formula & symmetry & functional & total magnetic moment per atom [Bohr magnetons per atom] \\
\hline
Fe6Pd5Ni & Immm & DFT-PBEsol & 1.62 \\